Simulation summary

* Cl diffusion along the Σ3(111)[1-10] symmetric tilt GB in fcc Ir: r2SCAN (remark: this method missed its lab check) migration energy of the Cl–vacancy pair on Ir sites along [1-10] 3.12 eV, migration energy of the Cl–vacancy pair on Ir sites along [11-2] 3.12 eV
* wet-etch reaction in which liquid water breaks the Si-Si bond of silicon modeled as a SiF3-SiH2OH cluster, alt. to lowest path found, associative mechanism, pure H₂O, 3 additional explicit H₂O: ωB97M-V/C-PCM//B3LYP-D4 (remark: this method missed its lab check) Δ‡G at 25 °C (greatest increase from the reactants or any preceding local minimum) 92.3 kJ/mol
* reaction Cu(dmap)2* → Cu(dmap)* + dmap* on Al-terminated θ-CuAl2(001) precovered with 10.9 O per nm², 1.83 nm² cell, dmap: 1-dimethylamino-2-propoxide: harmonic transition-state theory on RPBE//rev-vdW-DF2 (remark: the surface itself rearranges; the layer rearranges into a higher form than its reference, and a lower one may exist; an adsorbed state may be short-lived; it may split as it lands; the layer has a lower arrangement that the search missed) lg(k_fwd/s⁻¹) at 200 °C 3.2, lg(k_fwd/s⁻¹) at 300 °C 4.6, lg(k_fwd/s⁻¹) at 400 °C 5.6
* clean monoclinic ZrO2(-111) surface, etch step SF6(g) → F (on 1 Zr) + F (on 2 Zr) + SF4 (on 1 Zr), where the SF4 is held only through its F, with no bond from its S to the surface (SF6 breaking its S-F bond), in-plane supercell area: 1.33 nm2: r2SCAN+rVV10 (remark: not checked against measurements) energy change for the same dissociation on going from isolated reactants to the most stable product identified (whose bonding need not match the equation) -2.10 eV
* hydroxylated anatase TiO2(001), with 4.7 terminal OH per nm², Ti atom (in C3H8O2Ti; bonded to 2 O, and to 2 O of the surface) of the adsorbed product of the step (O)2Ti(OiPr)2* + H2O → (O)2Ti(OH)(OiPr)* + iPrOH (earlier: Ti(OiPr)4 binds at O-H and loses OiPr as iPrOH, then the grafted group loses OiPr as iPrOH to another O-H), coverage 0.78 per nm²: HSE06 ΔSCF on r2SCAN+rVV10 geometries (remark: its lab check passed, but had no case like this; the real surface's full reconstruction is left out; the product may have lower forms; less sure for a transition metal in a compound) Ti 2p3/2 chemical shift referenced to the substrate's own Ti 2p3/2 line -0.89 eV
* adsorbate-free Nb(110) surface, ordered monolayer of the amine C12H27N (R-NH2 → RNH2*, R = dodecyl), molecular coverage 5.21 nm⁻², 2 per periodic cell: BEEF-vdW on rev-vdW-DF2 geometries (remark: not checked against measurements) energy change per molecule on reaction of the gas with the uncoated surface (negative if energy is released) -1.35 eV, bare-surface work function Φ0 4.68 eV
* amorphous indium zinc oxide with an atomic In:Zn ratio of 1:1, In atom (bonded to 6 O; 3.84 Å from the defect) at an O vacancy with one H 2.2 Å away (charge -1; as H on metal; the missing O was bonded to 2 In and 1 Zn; the metals nearest to the vacant site are Zn at 1.7 Å, In at 1.7 Å, In at 1.9 Å, Zn at 3.1 Å and Zn at 3.5 Å): LAK on r2SCAN geometries (remark: such values missed their lab check, which had only other elements; a learned potential made the glass; it may ionize in a larger cell; metals trap two of the electrons, and in HSE06 such forms are almost never as stable as charge +1) ¹¹⁵In quadrupole coupling C_Q (eQV_zz/h) -188 MHz
* second transition state in the aqueous oxidation of the Si-Ge bond of Si(GeH3)(OH)2-GeH3 (a cluster model of SiGe) by HO2⁻, 2 further explicit waters, etchant at 1 mol/L, multistep oxidation; at this point: Ge-O forms, Si-Ge breaks, O-O breaks and H transfer: B3LYP-D4/C-PCM Si–Ge distance to the leaving group 2.609 Å, imaginary-mode frequency νi (magnitude) 342 cm-1
* ZB GaAs, hafnium substitutional on gallium (HfGa), ground-state structure at each charge state q: r2SCAN minimum principal component of the elastic dipole tensor for q = 0 (positive = expansive) 3.6 eV, intermediate eigenvalue of the elastic dipole tensor in charge state 0 (positive for lattice expansion) 6.6 eV, P1 in the 0 charge state (elastic dipole principal values ordered P1 ≥ P2 ≥ P3, positive for dilatation of the crystal) 6.6 eV
* α-quartz SiO2(0001) with a geminal silanol coverage of 9.7 nm⁻² after HF addition at 2.8 nm⁻², one impact of a neutral 25 eV Ar atom, incident along the normal, on a line that passes 1.49 Å from H 2.4 Å above the top and 1.65 Å from O 1.6 Å above the top, slab at 0 K, at the moment of the greatest force on the projectile: r2SCAN molecular dynamics (remark: the total energy wasn't well conserved; one trajectory, not a mean) E_kin,proj 10.06 eV
* the third transition state in the aqueous cleavage of the Si-N bond of SiF3-N(SiH3)2 (a cluster model of silicon nitride) by water, no further explicit waters, etchant at 1 mol/L, associative path; at this point: Si-N breaks: ωB97M-V/SMD//B3LYP-D4 Wiberg bond order (WBO) of the silicon–nitrogen bond to the leaving group 0.13, net atomic charge of the silicon centre from intrinsic atomic orbitals 2.09 e, leaving-nitrogen IAO charge -1.16 e
* WC (space group P-6m2), vacancy-mediated yttrium diffusion, on the W sublattice, in a pair with one W vacancy: RPBE on r2SCAN geometries (remark: not checked against measurements; may not be converged with the cell's size) binding energy of the solute–vacancy pair (positive values mean binding) 1.44 eV
* adsorbate-free Ag(111) surface, ordered monolayer of the sulfonic acid C4H10O3S (R-SO3H → RSO3* + ½ H2, R = butyl), molecular coverage 3.47 nm⁻², 1 per periodic cell: r2SCAN+rVV10 on rev-vdW-DF2 geometries (remark: not checked against measurements) energy change per molecule on reaction of the gas with the uncoated surface (negative if energy is released) -1.37 eV, bare-surface work function Φ0 4.57 eV
* Mo (space group Im-3m), Ru-F pair (Ru on Mo's site and F off-centre on a vacant Mo site), 108-site supercell, 3.30 Å apart, on lattice sites 3.15 Å apart, sharing 2 host neighbours, F beside 5 Mo: r2SCAN minimum F-Mo distance 2.19 Å, displacement of F from the ideal lattice site 1.03 Å
* aqueous-phase scission of the germanium–silicon bond in GeH2(SiH3)-SiH3 (a molecular model for SiGe) by the HF2⁻ ion, no further explicit waters, etchant at 1 mol/L, direct path with no adduct: r2SCAN-D4/SMD//B3LYP-D4 (remark: this method missed its lab check; with so few waters the separated reactants lie too high, so the etchant seems too reactive) Gibbs free energy of association of the separated reactants into the reactant complex at 25 °C 23.7 kJ/mol, Gibbs energy of the transition state relative to the separated reactants (2 Ge-F bonds form, Ge-Si breaks and H transfer, 25 °C) 137.7 kJ/mol, relative Gibbs energy of the post-reaction complex (25 °C, separated reactants as zero) 25.0 kJ/mol
* hydroxylated wurtzite ZnO(0001) (5.6 bridging OH/nm²), C atom (in C5H15N2Sn; bonded to 3 H and Sn) of the adsorbed product of the step O-H* + SnMe(NMe2)3 → O-SnMe(NMe2)2* + HNMe2, areal coverage of 0.92 per square nanometer: r2SCAN ΔSCF on r2SCAN+rVV10 geometries (remark: not checked against measurements; the slab has an unscreened polarization field; the product may have lower forms) core-level C 1s binding-energy shift (relative to C bonded to 3 H and Sn in gaseous SnMe(NMe2)3) -3.02 eV, initial-state part of the C 1s shift (relative to C bonded to 3 H and Sn in gaseous SnMe(NMe2)3) -1.80 eV, final-state (screening) part of the C 1s shift (relative to C bonded to 3 H and Sn in gaseous SnMe(NMe2)3) -1.22 eV
* HfO2 (space group Pca21), Ti on Hf's site next to interstitial H, charge 0, spin 1/2, about C1 symmetry, nucleus: Ti with 7 O at 2.08 to 2.34 Å and 1 H at 2.30 Å, part of the defect and with the most spin: DD-PBE0 on HSE06 geometries (remark: the electron may be partly the host's own) site spin magnetisation (Voronoi-cell integration) 0.901 electrons
* bare Co(0001) slab, surface Co atom (bonded to H and 9 Co; level with the adsorbate-free surface's top heavy atom; one of 2 alike) beside the adsorbed product of the step OH* → O* + H* (earlier: OH is adsorbed alone), areal coverage of 1.19 per square nanometer: r2SCAN ΔSCF on r2SCAN+rVV10 geometries (remark: the product may have lower forms; about the mean of a spin-split line) Co 2p3/2 chemical shift referenced to the substrate's own Co 2p3/2 line -0.10 eV, initial-state term of ΔEB(Co 2p3/2) relative to the substrate line -0.10 eV, core-hole screening contribution to the Co 2p3/2 BE shift relative to the substrate signal 0.00 eV
* Si2N2O (space group Cmc2_1), scandium substitutional on silicon (ScSi), charge +1, spin 1, about C1 symmetry, nucleus: Si with 1 O at 1.61 Å and 3 N at 1.71 to 1.76 Å, 1.76 Å from the atom with the most spin: HSE06 (remark: the isotropic part lacks core polarization) ²⁹Si a_iso 12.3 MHz, ²⁹Si anisotropic HFCC A_aniso (A∥ = A_iso + 2A_aniso) -0.20 MHz
* 2H-AlN, technetium substitutional on aluminum (TcAl), charge -1, spin 5/2, about C3v symmetry, nucleus: N with 3 Al at 1.83 to 1.84 Å and 1 Tc at 2.15 Å, 2.15 Å from the atom with the most spin, mean of 3 alike: HSE06 isotropic hyperfine parameter A_iso of ¹⁴N 2.03 MHz, dipolar hyperfine coupling T of ¹⁴N (A∥ = A_iso + 2T) -0.11 MHz, ¹⁴N NQCC 0.30 MHz, electric field gradient asymmetry parameter 0.59, site spin magnetisation (Voronoi-cell integration) 0.177 electrons, site-projected net spin of s character (PAW sphere) 0.004 electrons
* HfS2 (P-3m1) with Cl on 5.56% of the S sites (1.7×10²¹ cm⁻³), bulk layered crystal, periodic array of neutral dopants, at the undoped r2SCAN+rVV10 lattice, no spin-orbit coupling: TASK on r2SCAN+rVV10 geometries (remark: not checked against measurements) number of free electrons donated by each dopant atom 1
* zinc-blende CdTe (space group F-43m), Ge on Te's site: DD-RSH-CAM (remark: a charge may not be stable; a further charge may be stable) most positive stable charge state 4 e
* Si–N bond cleavage in SiF3-NHSiH3 (silicon nitride cluster model) via acid hydrolysis with aqueous H3O⁺, extra explicit waters: 3, etchant: 1 M, mechanism: associative: r2SCAN-D4/SMD//B3LYP-D4 (remark: this method missed its lab check; no saddle was found, so a constrained structure stands in for it) ΔG(TS3, Si–N cleavage) vs. separated reactants at 25 °C 24.8 kJ/mol
* H:Si(111) surface, reaction GeH3SiH3(g) + H* → SiH3* + GeH4(g) (exchange with a surface group; the molecule's Si atom gives one of its own H atoms to the leaving group, and takes the surface's) at a surface Si atom, computational cell spanning 1.15 nm^2: HSE06-D3(BJ)//r2SCAN+rVV10 with a CCSD(T) cluster correction (remark: not checked against measurements) Ea (from the adsorbed state) 2.03 eV, transition-state energy relative to the separated reactants 1.73 eV, reverse activation barrier Ea,r with respect to the adsorbed products 2.20 eV, overall activation energy (maximum energy increase from any state to any later state, including desorption) 2.03 eV
* reaction AlH* → Al* + H* on Al/Cu-terminated η2-CuAl(001) (axes b < c < a): harmonic transition-state theory on rev-vdW-DF2 (remark: this method missed its lab check on barriers) lg(k_fwd/s⁻¹) at 200 °C 6.7, lg(k_fwd/s⁻¹) at 300 °C 7.8, lg(k_fwd/s⁻¹) at 400 °C 8.6, log10 of the site-normalized backward rate constant in s⁻¹ at unit coverages, 300 °C 9.2
* Ag_i point defect near the interface of a-Al2O3 on a-InGa3Zn2O8, 1.5 Å inward from interface 2 in amorphous InGa3Zn2O8, bonded to 4 O at q = +3 and to 3 O + 1 Zn at q = +1: TASK (remark: one site in one model; includes a wider rearrangement of the stack; the defect moves or rebonds away from this site; not converged with the cell's size) U_eff (q = +2) -0.28 eV
* substitutional Ga on an Hf site near the amorphous HfO2/amorphous InGaZn4O7 interface, a-HfO2 side, 0.4 Å from interface 2, site with 7 O nearest neighbors: HISS (remark: one site in one model; involves a charge at which the stack's own anions bond to each other; the same calculation in HSE06 missed its lab check) U_eff (q = 0) -0.90 eV
* SiBr2CH3* → CH3* + SiBr2* on the Mo/Si-terminated tetragonal MoSi2(110) surface: RPBE//rev-vdW-DF2 Ea from the adsorbed reactant 1.52 eV
* reaction Rh(cyclo[CH2CH2CHCHCH2CHCHCH])(EtCp)* → Rh(EtCp)* + cyclo[CH2CH2CHCHCH2CHCHCH]* on Rh(100): harmonic transition-state theory on rev-vdW-DF2 (remark: this method missed its lab check on barriers; a bond is so stretched that an adsorbate may be little more than its pieces; close to its periodic image, so may depend on the cell's size; the barrier may be far too high, as the path may not begin at the reactant's lowest pose; the path may not begin at the reactant's pose; DFT didn't follow the whole path; the saddle is mainly another motion than the bond's breaking) lg(k_fwd/s⁻¹) at 200 °C 5.0, lg(k_fwd/s⁻¹) at 300 °C 6.2, lg(k_fwd/s⁻¹) at 400 °C 7.0
* reaction Ti(N(CH3)2)3(Cp)* + H* → Ti(N(CH3)2)2(Cp)* + HN(CH3)2* on Si/Ti-terminated C54-TiSi2(131) (axes a < b < c): harmonic transition-state theory on rev-vdW-DF2 (remark: this method missed its lab check on barriers; an adsorbate's ring lies on the surface, and has nearly left its metal; only an estimate, as no saddle converged) lg(kf/s⁻¹) at 200 °C, site-normalised, unit coverages 2.5, lg(kf/s⁻¹) at 300 °C, site-normalised, unit coverages 4.3, lg(kf/s⁻¹) at 400 °C, site-normalised, unit coverages 5.5
* Si-O bond-breaking step in the wet etch of Si(CH3)(OH)2-OSi(OH)3 (low-k organosilicate glass cluster model) by aqueous HF with H3PO4, 3 more waters included explicitly, 1 mol dm⁻³ etchant with its components already associated, proceeds associatively: ωB97M-V/SMD//B3LYP-D4 (remark: this method missed its lab check; in ωB97M-V/SMD it lies below a neighboring minimum, so is no barrier from that side) Gibbs free energy of TS2 (Si–O bond cleavage with H transfer) relative to the separated reactants at 25 °C 52.8 kJ/mol
* HfZrO4 (space group Pc), Al on Hf's site next to W on Hf's site, polar orthorhombic phase, Hf and Zr in alternate (001) planes, charge -2, spin 3/2, about C1 symmetry, nucleus: O with 1 Zr at 2.11 Å, 1 W at 2.13 Å and 1 Hf at 2.14 Å, 2.13 Å from the atom with the most spin: PBEsol on HSE06 geometries ¹⁷O isotropic hyperfine coupling constant 1.90 MHz, uniaxial hyperfine constant b of the oxygen-17 nucleus (A∥ = a + 2b) 1.57 MHz, site spin magnetisation (Voronoi-cell integration) 0.100 electrons